DFT results

Calculations on the reaction chd* → cyclo[CH2CHCHCHCHCH]* + H* on Ru(0001) precovered with 1.3 hfac per nm² (1.59 nm² cell, chd: 1,3-cyclohexadiene, hfac: hexafluoroacetylacetonate) with harmonic transition-state theory on optB88-vdW//rev-vdW-DF2 (remark: the same calculation in rev-vdW-DF2 missed its lab check on clean surfaces' barriers; any barrier to entering the layer is left out; may be too fast, as any rise to the separated fragments isn't counted) yield a log10 γ (reaction probability per gas-phase collision with the surface, no blocking by the layer, 300 °C) of 0.0.